{"compound": "Ag3In2CoO6", "space_group": "C2/m", "method": "r2SCAN", "ρ [g cm⁻³]": 7.327, "mean NN distance [Å]": 2.014, "unit cell dimension a [Å]": 5.445, "lattice parameter b [Å]": 9.450, "length of lattice vector c [Å]": 6.498, "β (conventional cell) [deg]": 106.3}
{"compound": "AgSbBr4", "space_group": "P3m1", "method": "PBE+D3(BJ)", "ρ [g cm⁻³]": 4.883, "mean NN distance [Å]": 2.770, "unit cell dimension a [Å]": 4.791, "length of lattice vector c [Å]": 9.397, "mean Br-site bond distance (CN = 3) [Å]": 2.951}
{"compound": "As3Sb", "space_group": "Pm", "method": "PBEsol", "ρ [g cm⁻³]": 6.169, "mean NN distance [Å]": 2.587, "unit cell dimension a [Å]": 4.162, "lattice parameter b [Å]": 3.922, "length of lattice vector c [Å]": 5.731, "β (conventional cell) [deg]": 94.33}
{"compound": "Co3Pd2Ge2Si3", "space_group": "Cmmm", "method": "PBEsol", "ρ [g cm⁻³]": 7.782, "mean NN distance [Å]": 2.367, "unit cell dimension a [Å]": 3.794, "lattice parameter b [Å]": 26.55, "length of lattice vector c [Å]": 2.623, "mean Co-site bond distance (CN = 8) [Å]": 2.431}